First-principles data

According to r²SCAN, Bi1 Ga1 Mg14 in P-6m2, #187 has a resistivity times mean free path along worst axis of 18.8 ×10⁻¹⁶ Ω m².
According to r²SCAN, GdAu in Cmcm has a resistivity times mean free path along worst axis of 20.6 ×10⁻¹⁶ Ω m².
At the r²SCAN level, In4 Ir1 Mg1 in Pmma, #51 shows a resistivity times mean free path along worst axis of 28.6 ×10⁻¹⁶ Ω m².
At the r²SCAN level, Ge1 P2 S3 Y6 in C2/m, #12 shows a resistivity times mean free path along worst axis of 24.4 ×10⁻¹⁶ Ω m².
At the r²SCAN level, GaCrRhO6 in P42nm shows a resistivity times mean free path along worst axis of 57.1 ×10⁻¹⁶ Ω m² and a spin polarisation of current of 100 %.
At the r²SCAN level, Mg2 Sn1 Zn1 in P4/mmm, #123 shows a resistivity times mean free path along worst axis of 10.2 ×10⁻¹⁶ Ω m².
According to r²SCAN, Ni1 Pd1 Y2 in P2<sub>1</sub>/m, #11 has a resistivity times mean free path along worst axis of 24.0 ×10⁻¹⁶ Ω m².
According to r²SCAN, Rh2CuIn in P4/mmm has a resistivity times mean free path along worst axis of 12.6 ×10⁻¹⁶ Ω m².
According to r²SCAN, Bi2 Pt1 Zr6 in P-62m, #189 has a resistivity times mean free path along worst axis of 59.5 ×10⁻¹⁶ Ω m².
According to r²SCAN, MgRuIrO6 in P-31c has a resistivity times mean free path along worst axis of 36.8 ×10⁻¹⁶ Ω m² and a spin polarisation of current of 87 %.
According to r²SCAN, Mg9 Rh2 Y3 in Immm, #71 has a resistivity times mean free path along worst axis of 22.1 ×10⁻¹⁶ Ω m².
At the r²SCAN level, Ag2 C1 La6 in P2<sub>1</sub>/c, #14 shows a resistivity times mean free path along worst axis of 39.5 ×10⁻¹⁶ Ω m².